Formula; Space group; Case; Theory; Remark; Result
the gas-phase reaction Zr(N(CH3)2)4 + cyclo[CH2SiH2CH2SiH2] → Zr(CH2SiH2CH2SiH2N(CH3)2)(N(CH3)2)3; -; "second reactant: a molecular model of a carbosilane ring of two Si; surface modeled: a low-k organosilicate"; transition-state theory with Eckart tunneling on r²SCAN-D4//ωB97X-D3(BJ); "not checked against measurements; another of the model's groups binds in the highest saddle, which may lie too low"; "log10 of the rate constant in cm³ molecule⁻¹ s⁻¹ (100 °C, high-pressure limit) -22.6; log10 of the rate constant in cm³ molecule⁻¹ s⁻¹ (200 °C, high-pressure limit) -21.4; log10 of the rate constant in cm³ molecule⁻¹ s⁻¹ (300 °C, high-pressure limit) -20.5; log10 of the rate constant in cm³ molecule⁻¹ s⁻¹ (400 °C, high-pressure limit) -19.9"
Ti; P6_3/mmc, no. 194; substitutional Pd on the Ti site at the maximum of the generalized stacking fault energy (GSFE) curve for 1/3[-12-10] slip on the (10-10) plane; DFT (r2SCAN); "not checked against measurements; this method probably overstates the magnetism"; "segregation energy (on the site nearest the fault plane, negative if bound) -0.153 eV; segregation energy (on the lowest site near the fault, negative if bound) -0.344 eV"
the gas-phase ligand exchange Cu(iPr-amd) + SiH2Cl2 → CuCl + SiH2ClN(C(CH3)(NCH(CH3)2))(CH(CH3)2); -; iPr-amd: N,N'-diisopropylacetamidinate; PBE0-D3(BJ)//ωB97X-D3(BJ); not checked against measurements; reaction enthalpy at 298 K -52.5 kJ/mol
Al(CH3CH(CH2)CH3)2F(ads) on aluminum/nickel-terminated NiAl(110); -; -; optB88-vdW//rev-vdW-DF2; the same calculation in rev-vdW-DF2 missed its lab check; "adsorption energy (negative if bound) -1.87 eV; formation energy (against Al(s), CH4(g), HF(g) and H2(g)) 1.66 eV"
non-crystalline In–Ga–Zn oxide with [In]:[Ga]:[Zn] = 2:1:1; -; O atom (neighbours Ga at 1.97 Å (which has 4 O), In at 2.19 Å (5 O), In at 2.24 Å (6 O), In at 2.34 Å (6 O)), quenched sample no. 2, free of defects, convolved with a 1 eV broadening function, energies calibrated on the observed peak of ZnO; r²SCAN with a full core hole; "not checked against measurements; a learned potential made the glass"; "peak cross-section of the O K-edge absorption (1st of 3 peaks) 1.04 Mb; peak cross-section of the O K-edge absorption (2nd of 3 peaks) 1.03 Mb; peak cross-section of the O K-edge absorption (3rd of 3 peaks) 0.43 Mb"
amorphous InGaZnO4; -; "H atom (neighbours Zn at 1.64 Å (which has 3 O), In at 2.08 Å (6 O); nearest O at 2.41 and 2.65 Å) at an O vacancy holding one H (charge -1; as H on metal; the missing O was bonded to 2 In, 1 Ga and 1 Zn; nearest metals In at 1.6 Å, In at 2.0 Å, Zn at 2.2 Å, Ga at 3.3 Å and Ga at 3.4 Å)"; HSE06 on r²SCAN geometries; "such values missed their lab check, which had only other elements; a learned potential made the glass; metals trap two of the electrons, and in HSE06 such forms are almost never as stable as charge +1"; "quadrupole coupling C_Q of ²H 0.073 MHz; field-gradient asymmetry η 0.06"
•N≡Ga3 center near the Si3N4 interface with polar GaN surfaces; -; d = 1.0 Å into GaN, interface 2: N-polar GaN(000-1)/Si3N4; hybrid DFT (HSE06); "one site in one model; a metastable level; the defect moves or rebonds away from this site; a nearby site is lower; a lower state of another sort isn't counted; this method failed its lab check on Si and SiC; includes rebonding"; "vertical level above valence band of GaN (charge 0 to -1) 1.96 eV; vertical level above valence band of GaN (charge -1 to 0) 0.57 eV; mass-weighted displacement ΔQ between the charge states (0/-1) 5.1 amu^½ Å"
4H-SiC; -; nearest-neighbor N_C–Vac_Si pair, 4H structure, net charge -1, Cs-symmetric geometry; PBEsol at r²SCAN's lattice; -; mean distance from N to 3 Si neighbours (for the defect's N) 1.770 Å
gas-phase reaction SbH2Br → SbH2 + Br; -; -; a collision-limit estimate on r²SCAN-D4//PBE0-D3(BJ); not checked against measurements; "log10 of an upper bound on the high-pressure rate constant in s⁻¹ (200 °C) -13.3; log10 of an upper bound on the high-pressure rate constant in s⁻¹ (300 °C) -8.2; log10 of an upper bound on the high-pressure rate constant in s⁻¹ (400 °C) -4.7"
H-atom loss on electron ionization of gaseous CH3Br (products: CH2Br⁺ + H + 2 e⁻); -; -; CCSD(T)//ωB97X-D3(BJ); -; thermochemical threshold energy at 0 K 12.82 eV
amorphous indium-gallium oxide (1:1 In:Ga); -; "Ga atom (bonded to 4 O; 2.55 Å from the defect) at an O vacancy (charge +2; the missing O was bonded to 1 In and 3 Ga; nearest metals In at 2.0 Å, Ga at 2.3 Å, Ga at 2.5 Å, Ga at 2.6 Å and Ga at 2.9 Å)"; DFT (r2SCAN); "such values missed their lab check; a learned potential made the glass; the sign means little, as η is near 1"; "quadrupole coupling C_Q of ⁷¹Ga -7.9 MHz; field-gradient asymmetry η 0.99"
electron-induced heterolytic cleavage GeH3(NiPr2) → GeH2(NiPr2)⁺ + H⁻ in the gas phase; -; -; ωB97M-V//ωB97X-D3(BJ); not checked against measurements; thermochemical threshold energy at 0 K 8.73 eV